DFT results

Task: estimate the PBEsol result for C3 Hf8 N3 in C2/m.
Answer: density of states within about 0.4 eV of the Fermi level 0.435 states/eV per atom

Task: estimate the r2SCAN result for Fe3 Ge5 Hf1 Mn3 Si1 in P2.
Answer: density of states within about 0.4 eV of the Fermi level 0.493 states/eV per atom, spin polarisation near the Fermi level 3.38 % and largest spin moment on one atom 2.676 μB

Task: estimate the PBE+D3(BJ) result for Nb4S5Se3 in P3m1 (+3% biaxial strain in the (0001) plane, other dimensions held) (remark: doubtful).
Answer: density of states within about 0.4 eV of the Fermi level 0.715 states/eV per atom

Q: What does LDA give for Mo6 S8 Sb1 in R-3?
A: The density of states within about 0.4 eV of the Fermi level is 0.400 states/eV per atom.

Task: estimate the PBEsol result for CuMn2S4 in Fd-3m (at 1.5 GPa).
Answer: density of states within about 0.4 eV of the Fermi level 0.462 states/eV per atom, spin polarisation near the Fermi level -56.07 % and largest spin moment on one atom 2.352 μB

Q: What does PBE give for Hf2 N6 Ta1 Zr3 in P3m1 (-3% equibiaxial strain in (0001))?
A: The density of states within about 0.4 eV of the Fermi level is 0.314 states/eV per atom, the energy relative to the unstrained cell is 40.32 meV/atom and the mean in-plane stress, positive in tension is -19.20 GPa.

Q: What does LDA give for Y2C3 (yttrium sesquicarbide) in I-43d (+1.5% equibiaxial strain in (001))?
A: The density of states within about 0.4 eV of the Fermi level is 0.355 states/eV per atom.

Task: estimate the r2SCAN result for Co2NiSi6 in Fmmm.
Answer: density of states within about 0.4 eV of the Fermi level 0.257 states/eV per atom

Q: What does PBE give for N2 V1 Zr1 in Pmmm?
A: The density of states within about 0.4 eV of the Fermi level is 0.371 states/eV per atom and the largest spin moment on one atom is 1.761 μB.

Q: What does AM05 give for CoCu5Sn6 in R-3 (+3% biaxial strain in the (0001) plane, other dimensions held)?
A: The density of states within about 0.4 eV of the Fermi level is 0.517 states/eV per atom.

Task: estimate the r2SCAN result for As3 Cu8 Sb1 in Amm2 (+0.5% equibiaxial strain in (010)).
Answer: density of states within about 0.4 eV of the Fermi level 0.304 states/eV per atom, energy relative to the unstrained cell 0.369 meV/atom and mean in-plane stress, positive in tension 0.854 GPa

Q: What does PW91 give for Co3 Ni1 Si8 in Pm-3m (-1.5% equibiaxial strain in (110)) (remark: doubtful)?
A: The density of states within about 0.4 eV of the Fermi level is 0.291 states/eV per atom.

Task: estimate the TPSS result for O4 Re3 in R-3m.
Answer: density of states within about 0.4 eV of the Fermi level 0.449 states/eV per atom

Q: What does LDA give for Se3 Te1 in Fmmm?
A: The density of states within about 0.4 eV of the Fermi level is 0.520 states/eV per atom.

Task: estimate the LDA result for WS2 in Pa-3.
Answer: density of states within about 0.4 eV of the Fermi level 0.977 states/eV per atom, energy relative to the R3m structure 650.5 meV/atom, shear modulus (Hill average) 60.82 GPa, Young's modulus (Hill average) 163.8 GPa, Poisson's ratio (Hill average) 0.347 and longitudinal speed of sound in a polycrystal 5.549 km/s
Experiment gives WS2 (P63/mmc) a Young's modulus of 302.4 GPa (monolayer).

Task: estimate the AM05 result for C3 Nb1 Ta1 V1 in C2/m (C2/m atomic arrangement with 67% mixed pairs).
Answer: density of states within about 0.4 eV of the Fermi level 0.391 states/eV per atom